{"formula": "Cu3SrSi2", "sg": "C2/m", "xc": "r2SCAN meta-GGA", "Sr 4d partial density of states at the Fermi level per eV per Sr atom": 0.44, "Cu 3d partial density of states at the Fermi level per eV per Cu atom": 0.15, "Si 3p partial density of states at the Fermi level per eV per Si atom": 0.58}
{"formula": "LuRuGe", "sg": "Pnma", "xc": "r2SCAN meta-GGA", "Lu 5d partial density of states at the Fermi level per eV per Lu atom": 0.71, "Lu 4f partial density of states at the Fermi level per eV per Lu atom": 0.006, "Ru 4d partial density of states at the Fermi level per eV per Ru atom": 0.96, "Ge 4s partial density of states at the Fermi level per eV per Ge atom": 0.027, "Ge 4p partial density of states at the Fermi level per eV per Ge atom": 0.48}
{"formula": "Ir5Cr3", "sg": "I4/mmm", "xc": "r2SCAN meta-GGA", "Cr 3d partial density of states at the Fermi level per eV per Cr atom": 0.67, "Ir 5d partial density of states at the Fermi level per eV per Ir atom": 0.57}
{"formula": "Pt3PdTe8", "sg": "C2/m", "xc": "r2SCAN+rVV10", "Pd 4d partial density of states at the Fermi level per eV per Pd atom": 0.48, "Pt 5d partial density of states at the Fermi level per eV per Pt atom": 0.27, "Te 5s partial density of states at the Fermi level per eV per Te atom": 0.035, "Te 5p partial density of states at the Fermi level per eV per Te atom": 0.41}
{"formula": "6H-perovskite Ru2EuBa3O9", "xc": "r2SCAN meta-GGA", "Ba 5d partial density of states at the Fermi level per eV per Ba atom": 0.023, "Eu 5d partial density of states at the Fermi level per eV per Eu atom": 0.065, "Eu 4f partial density of states at the Fermi level per eV per Eu atom": 3.75, "Ru 4d partial density of states at the Fermi level per eV per Ru atom": 0.53, "O 2p partial density of states at the Fermi level per eV per O atom": 0.054}
{"formula": "Al6Ag4Ca", "sg": "P-6m2", "xc": "r2SCAN meta-GGA", "Ca 3d partial density of states at the Fermi level per eV per Ca atom": 0.34, "Ag 4d partial density of states at the Fermi level per eV per Ag atom": 0.046, "Al 3p partial density of states at the Fermi level per eV per Al atom": 0.32}
{"formula": "Ga3Co2", "sg": "P-3m1", "xc": "r2SCAN meta-GGA", "Co 3d partial density of states at the Fermi level per eV per Co atom": 1.16, "Ga 4s partial density of states at the Fermi level per eV per Ga atom": 0.024, "Ga 4p partial density of states at the Fermi level per eV per Ga atom": 0.19}
{"formula": "Ga2La2Si", "sg": "C2/m", "xc": "r2SCAN meta-GGA", "La 5d partial density of states at the Fermi level per eV per La atom": 0.90, "La 4f partial density of states at the Fermi level per eV per La atom": 0.081, "Ga 4s partial density of states at the Fermi level per eV per Ga atom": 0.022, "Ga 4p partial density of states at the Fermi level per eV per Ga atom": 0.35, "Si 3p partial density of states at the Fermi level per eV per Si atom": 0.12}
{"formula": "UNiCsS3", "sg": "Cmcm", "xc": "r2SCAN+rVV10", "Ni 3d partial density of states at the Fermi level per eV per Ni atom": 0.38, "U 6d partial density of states at the Fermi level per eV per U atom": 0.078, "U 5f partial density of states at the Fermi level per eV per U atom": 0.91, "S 3p partial density of states at the Fermi level per eV per S atom": 0.058}
{"formula": "AuPd3", "sg": "Imm2", "xc": "r2SCAN meta-GGA", "Pd 4d partial density of states at the Fermi level per eV per Pd atom": 1.23, "Au 5d partial density of states at the Fermi level per eV per Au atom": 0.23}
{"formula": "In3La2Si", "sg": "Pmm2", "xc": "r2SCAN meta-GGA", "La 5d partial density of states at the Fermi level per eV per La atom": 0.75, "La 4f partial density of states at the Fermi level per eV per La atom": 0.079, "In 5s partial density of states at the Fermi level per eV per In atom": 0.027, "In 5p partial density of states at the Fermi level per eV per In atom": 0.18, "Si 3p partial density of states at the Fermi level per eV per Si atom": 0.12}
{"formula": "Ga3Nb2Ta4C3", "sg": "C2/c", "xc": "r2SCAN meta-GGA", "Ta 5d partial density of states at the Fermi level per eV per Ta atom": 0.61, "Nb 4d partial density of states at the Fermi level per eV per Nb atom": 0.78, "Ga 4s partial density of states at the Fermi level per eV per Ga atom": 0.006, "Ga 4p partial density of states at the Fermi level per eV per Ga atom": 0.13, "C 2p partial density of states at the Fermi level per eV per C atom": 0.065}
{"formula": "RhIr2Pt2", "sg": "C2/m", "xc": "r2SCAN meta-GGA", "Rh 4d partial density of states at the Fermi level per eV per Rh atom": 1.36, "Ir 5d partial density of states at the Fermi level per eV per Ir atom": 1.14, "Pt 5d partial density of states at the Fermi level per eV per Pt atom": 0.90}
{"formula": "InMgBa", "sg": "P4/nmm", "xc": "r2SCAN meta-GGA", "Ba 5d partial density of states at the Fermi level per eV per Ba atom": 0.68, "In 5s partial density of states at the Fermi level per eV per In atom": 0.025, "In 5p partial density of states at the Fermi level per eV per In atom": 1.07}
{"formula": "Tc3Np2Si4", "sg": "P21/c", "xc": "r2SCAN meta-GGA", "Np 6d partial density of states at the Fermi level per eV per Np atom": 0.29, "Np 5f partial density of states at the Fermi level per eV per Np atom": 0.77, "Tc 4d partial density of states at the Fermi level per eV per Tc atom": 0.68, "Si 3p partial density of states at the Fermi level per eV per Si atom": 0.13}
{"formula": "ZnGe12Si16P3", "sg": "P1", "xc": "r2SCAN meta-GGA", "Zn 3d partial density of states at the Fermi level per eV per Zn atom": 0.005, "Ge 4s partial density of states at the Fermi level per eV per Ge atom": 0.031, "Ge 4p partial density of states at the Fermi level per eV per Ge atom": 0.077, "Si 3p partial density of states at the Fermi level per eV per Si atom": 0.077, "P 3p partial density of states at the Fermi level per eV per P atom": 0.33}